| Compound | Symmetry | Case | Method | Remark | Result |
|---|---|---|---|---|---|
| B2 RuV | #221 | iron substitutional on vanadium, doped with 12.5% iron | PBEsol+DMFT | - | largest local d moment surviving at long times in the paramagnet 2.705 Bohr magnetons; largest instantaneous d-electron local moment 2.897 Bohr magnetons |
| VCl₃ | #162 | - | PBEsol+DMFT | - | largest local d moment surviving at long times in the paramagnet 2.013 Bohr magnetons; largest instantaneous d-electron local moment 2.247 Bohr magnetons |
| Mo₃B₄ | #71 | - | PBEsol+DMFT | - | largest local d moment surviving at long times in the paramagnet 0.075 Bohr magnetons; largest instantaneous d-electron local moment 1.722 Bohr magnetons; quasiparticle mass renormalisation 1.089 |
| CuNi₄Pt₅ | #123 | - | PBEsol+DMFT | - | largest local d moment surviving at long times in the paramagnet 0.336 Bohr magnetons; largest instantaneous d-electron local moment 1.064 Bohr magnetons |
| PdGeS₃ | #36 | 2D slab, thickness of 3 layers | PBEsol+DMFT | - | largest local d moment surviving at long times in the paramagnet 0.027 Bohr magnetons; largest instantaneous d-electron local moment 0.839 Bohr magnetons |
| delafossite AlCuO₂ | #166 | chromium substitutional on aluminum, site fraction 1/16 | PBEsol+DMFT | - | largest local d moment surviving at long times in the paramagnet 2.934 Bohr magnetons; largest instantaneous d-electron local moment 3.068 Bohr magnetons |
| Fe₂MnScC | #123 | neutral interstitial hydrogen, 40-atom host supercell | PBEsol+DMFT | - | largest local d moment surviving at long times in the paramagnet 1.334 Bohr magnetons; largest instantaneous d-electron local moment 2.235 Bohr magnetons |
| FeMnCaGe₂(100) slab | #119 | 5.8 Å thin film | PBEsol+DMFT | - | largest local d moment surviving at long times in the paramagnet 3.171 Bohr magnetons; largest instantaneous d-electron local moment 3.380 Bohr magnetons |
| NiIrY₂B₂N₂ | #115 | - | PBEsol+DMFT | - | largest local d moment surviving at long times in the paramagnet 0.031 Bohr magnetons; largest instantaneous d-electron local moment 1.044 Bohr magnetons |
| Fe₂Sr₂CaBa₃O₁₂ | #81 | - | PBEsol+DMFT | - | largest local d moment surviving at long times in the paramagnet 2.571 Bohr magnetons; largest instantaneous d-electron local moment 2.919 Bohr magnetons |
| CoRuMo₂Ta₄ | #166 | - | PBEsol+DMFT | - | largest local d moment surviving at long times in the paramagnet 0.828 Bohr magnetons; largest instantaneous d-electron local moment 1.663 Bohr magnetons |
| MnPbTeO6 | P312 | (11-20) surface, 5.1 Å film | PBEsol+DMFT | not the ground state | largest local d moment surviving at long times in the paramagnet 2.859 Bohr magnetons; largest instantaneous d-electron local moment 3.076 Bohr magnetons |
| RbKAg2Te2 | P-3m1 | Mn substituting for Ag, 1 in 8 | PBEsol+DMFT | - | largest local d moment surviving at long times in the paramagnet 3.941 Bohr magnetons; largest instantaneous d-electron local moment 3.972 Bohr magnetons |
| Ag₂Pt₉Ni₃Ir₂ | #139 | - | PBEsol+DMFT | - | largest local d moment surviving at long times in the paramagnet 0.582 Bohr magnetons; largest instantaneous d-electron local moment 1.051 Bohr magnetons; quasiparticle mass renormalisation 1.504 |
| PtCoFe | #187 | - | PBEsol+DMFT | - | largest local d moment surviving at long times in the paramagnet 2.495 Bohr magnetons; largest instantaneous d-electron local moment 2.757 Bohr magnetons |
| Co₅CrAs | #123 | neutral cobalt-on-chromium antisite, 28-atom host supercell | PBEsol+DMFT | - | largest local d moment surviving at long times in the paramagnet 0.960 Bohr magnetons; largest instantaneous d-electron local moment 2.130 Bohr magnetons |